Simulation summary

Calculations on Pt5Sn (space group C2/m) with MACE-MPA-0 (machine-learned potential) (remark: without LO-TO splitting) yield an ω_max(Γ) of 160 1/cm. Calculations on PdAu8Zn6 (space group R-3) with DFT-PBEsol (remark: without LO-TO splitting) yield an ω_max(Γ) of 199 1/cm. Calculations on Ti2HgBr4 (space group C2/m) with DFT-PBEsol (remark: without LO-TO splitting) yield an ω_max(Γ) of 331 1/cm. Calculations on Mg4Au3As (space group R-3m) with DFT-PBEsol (remark: without LO-TO splitting) yield an ω_max(Γ) of 250 1/cm. With DFT-PBEsol, we obtain for La2Cu2Ga (space group P4/mbm) (remark: without LO-TO splitting) an ω_max(Γ) of 194 1/cm. With PET-OMat-S+D3(BJ) (machine-learned potential), we obtain for MgMn2O8 (space group P-3m1) (remark: without LO-TO splitting) an ω_max(Γ) of 1013 1/cm. Calculations on KPbF2Br (space group Cmcm) with DFT-PBEsol (remark: without LO-TO splitting) yield an ω_max(Γ) of 331 1/cm. Calculations on Mg2MnNi3 (space group P6_3/mmc) with DFT-PBEsol (remark: without LO-TO splitting) yield an ω_max(Γ) of 340 1/cm. With DFT-PBEsol, we obtain for ZrTiFe2 (space group P4/mmm) (remark: without LO-TO splitting) an ω_max(Γ) of 340 1/cm. Calculations on Ti6RhNi5 (space group C2/m) with MACE-MPA-0 (machine-learned potential) (remark: without LO-TO splitting) yield an ω_max(Γ) of 277 1/cm. With PET-OMat-S (machine-learned potential), we obtain for Ca3PdNi (space group P2_1/m) (remark: without LO-TO splitting) an ω_max(Γ) of 279 1/cm. Calculations on HfSn2S3Se3 (space group R3) with rVV10 (remark: without LO-TO splitting) yield an ω_max(Γ) of 301 1/cm. With PET-OMat-S (machine-learned potential), we obtain for MgSc2Co (space group P4/mmm) (remark: without LO-TO splitting) an ω_max(Γ) of 251 1/cm. Calculations on Ba4PBiO (space group I4mm) with MACE-MPA-0 (machine-learned potential) (remark: without LO-TO splitting) yield an ω_max(Γ) of 269 1/cm. Calculations on TaMn4Al3 (space group P4/mmm) with DFT-PBEsol (remark: without LO-TO splitting) yield an ω_max(Γ) of 337 1/cm. With PET-OMat-S (machine-learned potential), we obtain for NaCa3Bi2H (space group Immm) (remark: without LO-TO splitting) an ω_max(Γ) of 831 1/cm. With DFT-PBEsol, we obtain for CoS2Cl2 (space group C2/m) (remark: without LO-TO splitting) an ω_max(Γ) of 494 1/cm. Calculations on MgPb3S2Se2 (space group R-3m) with PET-OMat-S (machine-learned potential) (remark: without LO-TO splitting) yield an ω_max(Γ) of 243 1/cm. Calculations on HfTiSnS6 (space group R3) with PET-OMat-S+D3(BJ) (machine-learned potential) (remark: without LO-TO splitting) yield an ω_max(Γ) of 340 1/cm. With DFT-PBEsol, we obtain for In4AlN5 (space group I-4m2) (remark: without LO-TO splitting) an ω_max(Γ) of 636 1/cm. With MACE-MPA-0 (machine-learned potential), we obtain for Y3Zn2Al3 (space group Cmcm) (remark: without LO-TO splitting) an ω_max(Γ) of 273 1/cm. With PET-OMAD-S (machine-learned potential), we obtain for Ag2TeS2Se (space group Cmc2_1) (remark: without LO-TO splitting) an ω_max(Γ) of 318 1/cm. With PET-OMat-S (machine-learned potential), we obtain for VRu3Ge2 (space group P4/mmm) (remark: without LO-TO splitting) an ω_max(Γ) of 284 1/cm. Calculations on Fe4PtNi (space group Pmmm) with DFT-r2SCAN (remark: doubtful: it relaxed to a cell whose proportions differ from the given one's by over 8%; without LO-TO splitting) yield an ω_max(Γ) of 296 1/cm. With DFT-PBEsol, we obtain for MgCdZnS3 (space group P6_3mc) (remark: without LO-TO splitting) an ω_max(Γ) of 391 1/cm. With PET-OMat-S (machine-learned potential), we obtain for NiGeO3 (space group R-3) (remark: without LO-TO splitting) an ω_max(Γ) of 661 1/cm. Calculations on CaCo4Sn6 (space group I-42m) with DFT-PBEsol (remark: without LO-TO splitting) yield an ω_max(Γ) of 277 1/cm. Calculations on Ti3MoRh2 (space group P4/mmm) with SevenNet-0 (machine-learned potential) (remark: without LO-TO splitting) yield an ω_max(Γ) of 217 1/cm. With DFT-PBEsol, we obtain for Zr5CN4 (space group Immm) (remark: without LO-TO splitting) an ω_max(Γ) of 574 1/cm. Calculations on V4Fe5Ga (space group P4/mmm) with DFT-PBEsol (remark: without LO-TO splitting) yield an ω_max(Γ) of 322 1/cm. Calculations on Sc2PtSn (space group P21/m) with PET-MAD-S 1.6 (machine-learned potential) (remark: without LO-TO splitting) yield an ω_max(Γ) of 254 1/cm. With MACE-MPA-0 (machine-learned potential), we obtain for Co8In (space group I4/mmm) (remark: without LO-TO splitting) an ω_max(Γ) of 235 1/cm.